[GGA-PBEsol] Ti5Si3 [P63/mcm], vacancies created by randomly removing Ti atoms, 10% of Ti sites, equivalent to 6.2 per 100 total lattice sites: density = 4.19 g/cm³, volume change from the perfect crystal with as many sites (uncertain by 0.5 points or more) = -1.4 %
[r²SCAN+rVV10] vacancy-compensated Lu-doped ZrO2 (monoclinic, P21/c) with 6.25% Lu on cation sites and 1.56% vacancies on O sites, epitaxially strained to the (001) plane of the polar phase at 0% biaxial strain, in its own lowest-energy orientation, single Zr30Lu2O63 SQS: density = 6.071 g/cm³, effective polar phonon frequency = 347 cm-1